DFT results

Crystal  Method  Longest Hf-Cl bond length within the adsorbate [Å]
HfCpCl3 adsorbed on Hf/N-terminated HfN(100)  rev-vdW-DF2  2.63